DFT results

- clean (110) surface of molybdenum, surface Mo atom (bonded to 10 Mo, and to C and Hf of the adsorbate; level with the adsorbate-free surface's top heavy atom; one of 2 alike) beside intact adsorbed HfCp2Me2, surface coverage 0.89 nm⁻²: RPBE ΔSCF on r²SCAN+rVV10 geometries (remark: its lab check passed, but had no case like this; partly dissociated, with a bond stretched by over 18%; at best metastable, as a reacted form is lower) Mo 3d5/2 core-level binding energy relative to EF (calibrated against one experimental peak) 227.60 eV, Mo 3d5/2 chemical shift referenced to the substrate's own Mo 3d5/2 line -0.30 eV